Computed values

With DFT (r2SCAN), we obtain for Te substituting for Sb (site 1 of 7) in In7GaAsSb7 (Cm) (1 in 21) a cell parameter a of 7.934 Å, a lattice constant b of 4.573 Å, a unit-cell parameter c of 29.95 Å, a mean distance between the dopant and its 4 nearest neighbours of 2.933 Å and a volumetric strain based on volume per atom of 0.694 %.
With DFT (r2SCAN), we obtain for NbB (I41/amd) a cell parameter a of 3.227 Å, a unit-cell parameter c of 17.54 Å, a density of 7.542 g/cm³, a mean nearest-neighbour distance of 2.161 Å and a mean nearest-neighbour (NN) distance of niobium for a coordination number of 7 of 2.435 Å. Experimentally, NbB (δ, orthorhombic, Cmcm) has a density of 7.57 g/cm³ (theoretical density from lattice).
With hybrid DFT (HSE06), we obtain for S(O) (next to 1 Mg and 3 Ti) in karrooite (MgTi2O5) (Cmcm, orthorhombic) (1 out of 30) a cell parameter a of 3.798 Å, a lattice constant b of 9.744 Å, a unit-cell parameter c of 9.991 Å, a mean distance between the dopant and its 4 nearest neighbours of 2.358 Å and a volumetric strain based on volume per atom of 2.513 %.
Calculations on Cr(In) in D019 Ni3In (1 out of 6) with DFT (r2SCAN) yield a cell parameter a of 5.237 Å, a unit-cell parameter c of 4.182 Å, a mean distance between the dopant and its 12 nearest neighbours of 2.565 Å and a volumetric strain based on volume per atom of -1.938 %.
With r2SCAN+D3(BJ), we obtain for Sb(Te) in Mo3S3Se2Te (P3m1, trigonal) (1 out of 4) a cell parameter a of 3.275 Å, a unit-cell parameter c of 19.13 Å, a mean distance between the dopant and its 3 nearest neighbours of 2.762 Å and a volumetric strain based on volume per atom of -0.490 %.
With DFT (r2SCAN), we obtain for Te(As) in Li4BaAs2 (R-3m, rhombohedral) (1 out of 14) a cell parameter a of 4.479 Å, a unit-cell parameter c of 25.27 Å, a mean distance between the dopant and its 7 nearest neighbours of 2.862 Å and a volumetric strain based on volume per atom of 1.087 %.
With DFT (r2SCAN), we obtain for Si(Ge) in GaGeSb (P-3m1, trigonal) (1 out of 8) a cell parameter a of 4.227 Å, a unit-cell parameter c of 10.40 Å, a mean distance between the dopant and its 4 nearest neighbours of 2.532 Å and a volumetric strain based on volume per atom of -0.608 %.
Calculations on As substituting for Ga in B2 CoGa (Pm-3m) (1 in 16) with DFT (PBEsol) yield a cell parameter a of 2.845 Å, a mean distance between the dopant and its 8 nearest neighbours of 2.398 Å and a volumetric strain based on volume per atom of 0.522 %.
With DFT (r2SCAN), we obtain for ordered Ga0.25Al0.75As0.25Sb0.75 (Amm2, orthorhombic) a cell parameter a of 4.285 Å, a lattice constant b of 8.560 Å and a unit-cell parameter c of 12.09 Å.
Calculations on Pb(Sb) in YPd6Sb (P4/mmm, tetragonal) (1 out of 4) with DFT (r2SCAN) yield a cell parameter a of 5.720 Å, a unit-cell parameter c of 4.107 Å, a mean distance between the dopant and its 12 nearest neighbours of 2.899 Å and a volumetric strain based on volume per atom of 0.585 %.
With DFT (r2SCAN), we obtain for Ru3Rh2Co5 (P3m1, trigonal) a cell parameter a of 2.628 Å and a unit-cell parameter c of 20.64 Å.
Calculations on O substituting for F in HfTiF6 (Fm-3m) (16.7% O) with DFT (PBEsol) yield a cell parameter a of 8.015 Å, a mean distance between the dopant and its 2 nearest neighbours of 1.861 Å and a volumetric strain based on volume per atom of -4.357 %.